Computed values

TiMnFeCo (F-43m, #216), (110) surface plane, slab thickness = 6.1 Å
functional: DFT-r2SCAN
remark: doubtful
density of states within about 0.2 eV of the Fermi energy: 0.678 states/eV per atom
spin polarisation near the Fermi level: -38.25 %
maximum local spin moment: 3.719 μB